Simulation summary

- amorphous InGaZnO4 of low density (5.53 g/cm³), In atom (bonded to 5 O; to 6 O without the defect; 2.49 Å from the defect) at an O vacancy (charge 0; the missing O was bonded to 3 In and 1 Zn; nearest metals In at 1.7 Å, Zn at 2.0 Å, In at 2.5 Å, In at 2.9 Å and In at 2.9 Å): DFT-r2SCAN (remark: such values missed their lab check, which had only other elements; a learned potential made the glass) ¹¹⁵In C_Q 220 MHz, quadrupolar asymmetry parameter ηQ 0.68
- Zr9Pt11 (I4/m), r2SCAN structure: LAK a-axis ρ₀λ figure of merit in the constant-mean-free-path approximation 26.0 ×10⁻¹⁶ Ω m², c-axis ρ₀λ figure of merit in the constant-mean-free-path approximation 19.8 ×10⁻¹⁶ Ω m², resistivity-mean free path product ρλ in the constant-λ approximation (from the orientationally averaged conductivity) 23.5 ×10⁻¹⁶ Ω m²
- decomposition of chemisorbed or physisorbed CH3N(CH3)CH2C(CH3)O to surface-bound CH3CCH2N(CH3)CH3 and O on Al/Ni-terminated NiAl(110): r2SCAN+rVV10//rev-vdW-DF2 (remark: not checked against measurements) reaction energy E_rxn, non-interacting separate adsorbates -0.22 eV
- gaseous B(NH2), name: amidoboron: binary-encounter-Bethe (BEB) theory on Hartree-Fock orbitals with an ωB97M-V threshold (remark: not checked against measurements) total electron-impact ionization cross section at 70 eV 4.62 Å², total electron-impact ionization cross section at 100 eV 4.44 Å², total electron-impact ionization cross section at 200 eV 3.46 Å², total electron-impact ionization cross section at 500 eV 2.02 Å², total electron-impact ionization cross section at 1000 eV 1.22 Å²